Task: estimate the GLLB-SC result for Na2HgO2 (I4/mmm) (+2.4% biaxial strain in the (001) plane, other dimensions held).
Answer: electron effective mass 0.77 m_e

Q: What does GGA-PBEsol give for Sr3ZrSn2O9 (Cmmm) (+2% biaxial strain in the (010) plane)?
A: The volume is 14 Å³/atom.